First-principles data

formula	symmetry	method	dS/dΩ of the strongest Raman line within 150–450 cm⁻¹ (HSE06) [10⁻⁹ per cm and steradian]	HSE06 Raman efficiency summed over all non-longitudinal modes between 150 and 450 cm⁻¹ [10⁻⁹ per cm and steradian]	Raman area ratio A_peak/A_total (strongest peak within 150–450 cm⁻¹ over full spectrum, HSE06) [%]
monoclinic Br5Na2Sb	C2, No. 5	HSE06	2297.1	3373.2	45